Formula & Symmetry & Functional & Result & experiment \\
\hline
CuGa$_5$S$_8$ & P-42m & HSE06 & calculated minimum direct band gap 2.37 eV; calculated band gap including spin-orbit coupling 2.19 eV & CuGa5S8 (amorphous): band gap = 2.0 eV (film, spray-pyrolysed) \\
Sr6Sn2NSe & Fm-3m & r2SCAN+rVV10 & λ$_{dip}$ (reflectance) 480 nm; reflectance at the dip minimum 30 % & - \\
LaYSc2Se4 & P2/m & r2SCAN & reflectance at 450 nm 10 %; reflectance at 550 nm 37 %; reflectance at 633 nm 56 %; reflectance at 650 nm 60 % & - \\
Y$_2$UPu$_3$N$_6$ & C2/m & r2SCAN & unsigned on-site spin magnetic moment (U, w/ SOC) 0.68 Bohr magnetons; unsigned on-site spin magnetic moment (Pu, w/ SOC) 4.25 Bohr magnetons & - \\
Ba$_2$BiFeO$_6$ & Fm-3m & r2SCAN & Weiss temperature θ$_W$ -601 K & - \\
Pt7Ag6 & R-3m & r2SCAN & Pt 5d electron count per atom (filled states) 9.0; centroid of the occupied Pt 5d PDOS (E$_F$ = 0) -3.12 eV; Ag 4d electron count per atom (filled states) 9.9; centroid of the occupied Ag 4d PDOS (E$_F$ = 0) -4.22 eV & - \\
RuRhGa2 & Fm-3m & r2SCAN & plasma energy ħω_p 6.31 eV; root-mean-square Fermi velocity 9.10 ×10⁵ m/s; ρ$_0$ × λ 11.3 ×10⁻¹⁶ Ω m² & - \\
RaCoIO6 & P312 & r2SCAN & electron band mass 2.40 m0 & - \\